Ga3AlN4 (Cm) was studied in PBEsol, where its relative energy taking the Pm atomic ordering with 38% unlike-species pairs as zero equals 0.592 meV/atom.